HSE06 ΔSCF on r2SCAN+rVV10 geometries run on α-cristobalite SiO2(101) with 4.9 single silanols per nm², surface O atom (bonded to H and Si, and to W of the adsorbate; donating an H bond to O; 0.1 Å below the adsorbate-free surface's top heavy atom) beside the adsorbed product of the step O-WCl3(OH)* + H2O → O-WCl2(OH)2* + HCl (earlier: WCl5 binds at O-H and loses Cl as HCl, then H2O replaces the grafted group's Cl with OH, releasing HCl), coverage 0.61 per nm² (remark: its lab check passed, but had no case like this; the product may have lower forms) finished: O 1s core ionization energy (relative to the vacuum level of the surface with no adsorbate, calibrated using one experimental peak) = 539.53 eV, O 1s BE shift from the substrate signal = 1.58 eV
r2SCAN ΔSCF on r2SCAN+rVV10 geometries run on Ru(0001), with a full layer of H in fcc hollows, O atom (bonded to S, and to Ru of the surface) of intact adsorbed SO2, coverage 0.99 per nm² (remark: a bond of the surface opens) finished: O 1s core-level binding energy relative to E_F (calibrated against one experimental peak) = 530.21 eV
r2SCAN ΔSCF on r2SCAN+rVV10 geometries run on bare β-Ga2O3(010), surface O atom (bonded to H and 2 Ga; donating an H bond to O; 0.1 Å below the adsorbate-free surface's top heavy atom; one of 2 alike) beside reacted H2O2 (split into O2 (on Ga) and 2 × H (on O)), coverage 0.73 per nm² (remark: its lab check passed, but had no case like this; the surface is metastable, as it has a lower form; other products may be lower) finished: O 1s core ionization energy (relative to the vacuum level of the surface with no adsorbate, calibrated using one experimental peak) = 537.69 eV, O 1s BE shift from the substrate signal = 1.35 eV, O 1s XPS shift due to initial-state effects, measured from the substrate's own peak = 0.62 eV, final-state component of the O 1s CLS (referenced to the substrate line) = 0.73 eV
PBEsol ΔSCF on r2SCAN+rVV10 geometries run on diamond(111), with one H on each top C atom, O atom (in ClMoO2; bonded to Mo; one of 2 alike) of the adsorbed product of the step C-H* + MoO2Cl2 → C-MoO2Cl* + HCl, areal coverage of 1.14 per square nanometer (remark: its lab check passed, but had no case like this; the product may have lower forms; less sure, as electrons probably drifted into a level that the hole pulls down) finished: O 1s core ionization energy (relative to the vacuum level of the surface with no adsorbate, calibrated using one experimental peak) = 535.19 eV
r2SCAN ΔSCF on r2SCAN+rVV10 geometries run on (OH + H)/Si0.5Ge0.5(100) (Si–OH and Ge–H on each dimer, alternate sides of the row), O atom (bonded to Si and Ge of the surface) of reacted RuO4 (split into O2Ru (on Ge and Si), O (on Si) and O (on Ge and Si)), areal coverage of 0.82 per square nanometer (remark: its lab check passed, but had no case like this; one random arrangement of the alloy; other products may be lower) finished: O 1s core ionization energy (relative to the vacuum level of the surface with no adsorbate, calibrated using one experimental peak) = 534.94 eV
r2SCAN ΔSCF on r2SCAN+rVV10 geometries run on pristine (001) facet of m-HfO2, O atom (in C4H10AlO; bonded to C and Al, and to Hf of the surface) of reacted AlMe2(OiPr) (split into C4H10AlO (on Hf and O) and CH3 (on Hf)), areal coverage of 0.95 per square nanometer (remark: its lab check passed, but had no case like this; the surface is metastable, as it has a lower form; other products may be lower) finished: O 1s core ionization energy (relative to the vacuum level of the surface with no adsorbate, calibrated using one experimental peak) = 537.41 eV, O 1s BE shift from the substrate signal = 1.36 eV, O 1s XPS shift due to initial-state effects, measured from the substrate's own peak = 0.62 eV, final-state component of the O 1s CLS (referenced to the substrate line) = 0.74 eV
RPBE ΔSCF on r2SCAN+rVV10 geometries run on TiN(111) with a complete O monolayer at the would-be N positions and 1/3 ML of H bound to O, surface O atom (bonded to 3 Ti, and to In of the adsorbate; level with the adsorbate-free surface's top heavy atom; one of 2 alike) beside the adsorbed product of the step O-H* + InMe3 → O-InMe2* + CH4, areal coverage of 1.08 per square nanometer (remark: its lab check passed, but had no case like this; an idealized termination; the product may have lower forms) finished: O 1s core-level binding energy relative to E_F (calibrated against one experimental peak) = 530.43 eV
r2SCAN ΔSCF on r2SCAN+rVV10 geometries run on hydroxyl-terminated wurtzite ZnO(0001) with bridging OH at a surface density of 5.6 nm⁻², O atom (in C5H13InNO; bonded to H and In, and to Zn of the surface; accepting an H bond from O) of the adsorbed product of the step O-InMe(dmp)* + H2O → O-In(OH)(dmp)* + CH4 (earlier: InMe2(dmp) binds at O-H and loses Me as CH4; dmp = 3-dimethylaminopropyl), areal coverage of 0.92 per square nanometer (remark: its lab check passed, but had no case like this; the slab has an unscreened polarization field; the slab's own field lowers the top's lines by roughly 0.2 eV against the substrate's; the product may have lower forms) finished: O 1s core ionization energy (relative to the vacuum level of the surface with no adsorbate, calibrated using one experimental peak) = 534.07 eV, O 1s BE shift from the substrate signal = 0.79 eV, O 1s XPS shift due to initial-state effects, measured from the substrate's own peak = -0.15 eV
HSE06 ΔSCF on r2SCAN+rVV10 geometries run on AlN(10-10) with one NH2 adsorbed at each top-layer Al site and one H at each top-layer N site, O atom (in C2H3O2, which has no bond to the surface; bonded to C; accepting 3 H bonds from N; one of 2 alike) of reacted acetic acid (split into C2H3O2 (with no bond to the surface) and H (on N)), areal coverage of 1.08 per square nanometer (remark: its lab check passed, but had no case like this; other products may be lower) finished: O 1s core ionization energy (relative to the vacuum level of the surface with no adsorbate, calibrated using one experimental peak) = 534.85 eV
r2SCAN ΔSCF on r2SCAN+rVV10 geometries run on clean (111) surface of palladium, O atom (bonded to Mo, and to Pd of the surface) of intact adsorbed MoO2Cl2, areal coverage of 0.95 per square nanometer (remark: its lab check passed, but had no case like this; at best metastable, as a reacted form is lower) finished: O 1s core-level binding energy relative to E_F (calibrated against one experimental peak) = 529.81 eV
r2SCAN ΔSCF on r2SCAN+rVV10 geometries run on hydroxylated (0001) surface of hexagonal La2O3 with 10.0 OH groups per nm², surface O atom (bonded to H and 3 La, and to Hf of the adsorbate; donating an H bond to N; 0.2 Å below the adsorbate-free surface's top heavy atom) beside the adsorbed product of the step O-Hf(NEtMe)3* + H2O → O-Hf(NEtMe)2(OH)* + HNEtMe (earlier: Hf(NEtMe)4 binds at O-H and loses NEtMe as HNEtMe), areal coverage of 0.83 per square nanometer (remark: its lab check passed, but had no case like this; one of several forms of this termination; the surface is metastable, as it has a lower form; the product may have lower forms; a little less sure, as it converged slowly) finished: O 1s core ionization energy (relative to the vacuum level of the surface with no adsorbate, calibrated using one experimental peak) = 533.93 eV
PBEsol ΔSCF on r2SCAN+rVV10 geometries run on amorphous Al2O3 with 7.2 OH per nm², O atom (bonded to C and Hf, and to Al of the surface) of intact adsorbed Hf(MeCp)2Me(OMe), coverage 0.45 per nm² (remark: its lab check passed, but had no case like this; one small patch, and a learned potential made the glass; the surface is metastable, as it has a lower form; a bond of the surface opens) finished: O 1s core ionization energy (relative to the vacuum level of the surface with no adsorbate, calibrated using one experimental peak) = 536.82 eV, O 1s BE shift from the substrate signal = 0.78 eV
HSE06 ΔSCF on r2SCAN+rVV10 geometries run on hydrogen-passivated Ge(111) surface with one H per outermost Ge atom, O atom (in ClMoO2; bonded to Mo; one of 2 alike) of the adsorbed product of the step Ge-H* + MoO2Cl2 → Ge-MoO2Cl* + HCl, areal coverage of 0.80 per square nanometer (remark: its lab check passed, but had no case like this; the product may have lower forms; less sure, as electrons probably drifted into a level that the hole pulls down) finished: O 1s core ionization energy (relative to the vacuum level of the surface with no adsorbate, calibrated using one experimental peak) = 535.27 eV
r2SCAN ΔSCF on r2SCAN+rVV10 geometries run on clean anatase TiO2(101), O atom (bonded to C, and to Ti of the surface) of intact adsorbed EtCOOH, areal coverage of 0.86 per square nanometer finished: O 1s core ionization energy (relative to the vacuum level of the surface with no adsorbate, calibrated using one experimental peak) = 537.87 eV, O 1s BE shift from the substrate signal = 2.28 eV, O 1s XPS shift due to initial-state effects, measured from the substrate's own peak = 0.58 eV, final-state component of the O 1s CLS (referenced to the substrate line) = 1.70 eV
r2SCAN ΔSCF run on TiN(001)/monoclinic HfO2(010)/TiN(001) capacitor with excess oxygen (7.5 atoms/nm²), O atom (bonded to 1 Ti at 1.98 Å and 2 Hf at 2.12 Å; 2.4 Å from the defect's centre; 1.9 Å into the monoclinic HfO2(010) from the electrode's outer plane) at an O vacancy (4.1 Å into the monoclinic HfO2(010) from the electrode's outer plane) in a stack (remark: atoms' shifts narrowly missed their lab check; one small model of the interface; includes a wider rearrangement of the stack; atoms move off their sites; the defect has rebonded away from its first site; a lower structure may be missing; the oxide's binding energies are probably too high) finished: O 1s BE (vs. E_F, calibrated to one measured line) = 530.45 eV
RPBE ΔSCF on r2SCAN+rVV10 geometries run on clean (110) surface of tantalum, O atom (in CO; bonded to C, and to 2 Ta of the surface) of the adsorbed product of the step Mo(CO)6 → Mo(CO)5* + CO*, areal coverage of 0.81 per square nanometer (remark: its lab check passed, but had no case like this; the product may have lower forms) finished: O 1s core-level binding energy relative to E_F (calibrated against one experimental peak) = 531.68 eV